RhSi31B16P16 (C2); DFT-r2SCAN (remark: the magnetic order is undecided); largest atomic moment 0.26 μB; magnetisation 0.01 T
Al5Ru6Mn (Cmmm, no. 65); DFT-r2SCAN; largest atomic moment 3.02 μB; magnetisation 0.00 T; size of the spin polarisation at Fermi level 0.00 %; lead of parallel spins over the best other order -15 meV per magnetic atom
Ni2Fe3 (I4/mmm, no. 139); DFT-r2SCAN; largest atomic moment 2.96 μB; magnetisation 2.02 T; size of the spin polarisation at Fermi level 60 %; lead of parallel spins over the best other order 63 meV per magnetic atom [experimental value: Fe0.6Ni0.4 (alloy, Fm-3m): ordered moment = 2.44 μB (polycrystal, for Fe, 298 K, disordered, neutron scattering); Fe0.6Ni0.4 (alloy, L1_0, P4/mmm): saturation magnetisation = 1.847 T (film)]
MnAgF4 (P21/c, no. 14); DFT-r2SCAN (remark: the magnetic order is undecided); largest atomic moment 3.26 μB; magnetisation 0.60 T; lead of parallel spins over the best other order 0.0 meV per magnetic atom
Fe2VSe3 (P21/m); r²SCAN+rVV10; largest atomic moment 3.06 μB; magnetisation 0.00 T
NbNiO4 (C2/m, no. 12); DFT-r2SCAN (remark: the magnetic order is undecided); largest atomic moment 0.95 μB; magnetisation 0.16 T; size of the spin polarisation at Fermi level 100 %; lead of parallel spins over the best other order 3 meV per magnetic atom
FeZn8Mg18O27 (C2/m, no. 12); DFT-r2SCAN (remark: the magnetic order is undecided); largest atomic moment 3.39 μB; magnetisation 0.09 T; lead of parallel spins over the best other order 0.0 meV per magnetic atom
Cs3RaCu4S8O32 (P1, no. 1); r²SCAN+U (remark: the magnetic order is undecided); largest atomic moment 1.03 μB; magnetisation 0.05 T; lead of parallel spins over the best other order -7 meV per magnetic atom